Computed values

AlAgTe2 in #156
functional: AM05
stiffness matrix element C44: 12.28 GPa
Voigt-Reuss-Hill Poisson ratio ν_VRH: 0.357
polycrystalline P-wave velocity: 3.571 km/s
S-wave velocity of the polycrystalline material: 1.682 km/s
Debye temperature derived from elastic moduli: 189.6 K

IrZrLiGe in #216
functional: PBEsol
stiffness matrix element C44: 105.1 GPa
Voigt-Reuss-Hill Poisson ratio ν_VRH: 0.299
polycrystalline P-wave velocity: 5.111 km/s
S-wave velocity of the polycrystalline material: 2.735 km/s
Debye temperature derived from elastic moduli: 368.7 K